DFT results

With r²SCAN+D4, we obtain for NaCd2InSe4 (I-42m) a ⟨ε_∞⟩ of 5.641 and a direction-averaged n(0) of 2.375.

With r²SCAN+D3(BJ), we obtain for TiNaKF6 (P312, #149) a ⟨ε_∞⟩ of 1.966, a direction-averaged n(0) of 1.402 and a refractive index difference n_e − n_o of -0.019.

With DFT-PBEsol, we obtain for AuAg5Fr2S4 (C2/m, #12) a ⟨ε_∞⟩ of 5.103 and a direction-averaged n(0) of 2.259.

With DFT-PBEsol, we obtain for Li6Cl2I3Br (P1, #1) a ⟨ε_∞⟩ of 3.056 and a direction-averaged n(0) of 1.748.

Calculations on BiYO2Se (Cmcm, #63) with DFT-PBEsol yield a ⟨ε_∞⟩ of 8.644 and a direction-averaged n(0) of 2.940.

Calculations on AgYNa2I2Br4 (P1, #1) with DFT-PBEsol yield a ⟨ε_∞⟩ of 3.812 and a direction-averaged n(0) of 1.952.

With DFT-PBEsol, we obtain for La4Se3O4 (Amm2, #38) (biaxial ε_∥ = -0.8%, (010) plane) (remark: doubtful: the k-mesh, or the interpolation on it, may be too coarse) a ⟨ε_∞⟩ of 10.98.

With r²SCAN+D3(BJ)-ATM, we obtain for Na2SnCl6 (sodium hexachlorostannate) (P-31m, #162) a ⟨ε_∞⟩ of 2.883 and a direction-averaged n(0) of 1.698.

Calculations on CsRbAu2Te2Se4 (C2) with DFT (r2SCAN) yield a ⟨ε_∞⟩ of 6.468 and a direction-averaged n(0) of 2.543.

Calculations on YLaKRbO4 (P2/m, #10) with DFT-PBEsol yield a ⟨ε_∞⟩ of 3.764 and a direction-averaged n(0) of 1.940.

With DFT-PBEsol, we obtain for Cd3PCl3 (Pm, #6) (remark: doubtful) a ⟨ε_∞⟩ of 4.410 and a direction-averaged n(0) of 2.100.

With r²SCAN+D3(BJ)-ATM, we obtain for GaAlCdSe3Te (P1, #1) a ⟨ε_∞⟩ of 6.420 and a direction-averaged n(0) of 2.534.

Calculations on K2SbBr5 (C2, #5) with r²SCAN+D3(BJ) yield a ⟨ε_∞⟩ of 2.926 and a direction-averaged n(0) of 1.711.

Calculations on GaAlP2O8 (Cm, #8) (keeping the AlGaV2O8 lattice) with EV93 yield a ⟨ε_∞⟩ of 3.692 and a direction-averaged n(0) of 1.921.

With DFT-PBEsol, we obtain for AlGa3N4 (Cm, #8) (remark: doubtful) a ⟨ε_∞⟩ of 9.227 and a direction-averaged n(0) of 3.038.

With DFT-PBEsol, we obtain for In2NaBr3 (Immm, #71) a ⟨ε_∞⟩ of 5.541 and a direction-averaged n(0) of 2.354.

With DFT (r2SCAN), we obtain for Cs4KCuO2S (P4/mmm) (remark: doubtful) a ⟨ε_∞⟩ of 3.258 and a direction-averaged n(0) of 1.805.

With DFT-PBEsol, we obtain for AuZn2AlTe4 (I-42m) (remark: doubtful: two programs disagree under PBEsol) a ⟨ε_∞⟩ of 10.76 and a direction-averaged n(0) of 3.280.

With DFT (LDA), we obtain for Hf2SrBaO6 (R3, #146) (under 10 GPa) a ⟨ε_∞⟩ of 4.132, a direction-averaged n(0) of 2.033 and a refractive index difference n_e − n_o of -0.082.

With DFT-PBEsol, we obtain for Rb2SiSe3 (P-1, #2) a ⟨ε_∞⟩ of 4.023 and a direction-averaged n(0) of 2.006.

With r²SCAN+D3(BJ), we obtain for K2MgGeSe4 (I-42m) (+3.6% biaxial strain in the (110) plane, other dimensions held) a ⟨ε_∞⟩ of 4.484 and a direction-averaged n(0) of 2.118.

Calculations on HfZr2PbO8 (I-42m) with AK13 yield a ⟨ε_∞⟩ of 5.364, a direction-averaged n(0) of 2.316 and a refractive index difference n_e − n_o of -0.160.

Calculations on RuRbKSe2Cl4 (I-4m2, #119) with DFT (r2SCAN) (remark: doubtful) yield a ⟨ε_∞⟩ of 9.411 and a direction-averaged n(0) of 3.068.

Calculations on ZnHgMg2Te4 (Pmm2, #25) (biaxial ε_∥ = +0.8%, (100) plane) with DFT-PBEsol (remark: doubtful) yield a ⟨ε_∞⟩ of 8.207 and a direction-averaged n(0) of 2.865.

With r²SCAN+D3(BJ)-ATM, we obtain for ZnN6 (C2, #5) (under biaxial strain of -2.4% in the (001) plane, other dimensions fixed) a ⟨ε_∞⟩ of 3.039 and a direction-averaged n(0) of 1.743.

With EV93, we obtain for Sn2CaSrO6 (Amm2, #38) a ⟨ε_∞⟩ of 3.980 and a direction-averaged n(0) of 1.995.

With DFT-PBEsol, we obtain for Cs4TlICl4 (I4/m) a ⟨ε_∞⟩ of 3.009, a direction-averaged n(0) of 1.735 and a refractive index difference n_e − n_o of 0.134.

Calculations on Zn5Se3STe (Cm, #8) with DFT-PBEsol (remark: doubtful) yield a ⟨ε_∞⟩ of 7.584 and a direction-averaged n(0) of 2.754.

Calculations on ZrBaAsPO8 (Cm, #8) with DFT-PBEsol yield a ⟨ε_∞⟩ of 3.234 and a direction-averaged n(0) of 1.798.

With DFT-PBEsol, we obtain for FrAgCu2TeSe (C2/m) (2 + 2 superlattice) (remark: doubtful) a ⟨ε_∞⟩ of 5.860 and a direction-averaged n(0) of 2.421.

With r²SCAN+D3(BJ)-ATM, we obtain for Ga3AlO4 (C2, #5) a ⟨ε_∞⟩ of 4.255 and a direction-averaged n(0) of 2.063.

With DFT (r2SCAN), we obtain for Al3GaSb2As2 (Pmm2, #25) (remark: doubtful) a ⟨ε_∞⟩ of 10.34 and a direction-averaged n(0) of 3.215.